Calculated properties

compound  space group  system  functional  strain energy [meV per atom]  σ_uniaxial (tensile > 0) [GPa]
pre-perovskite PTO  I4/m  -3.6% axial strain along [001] at fixed cross-section  r2SCAN  14.35  -8.574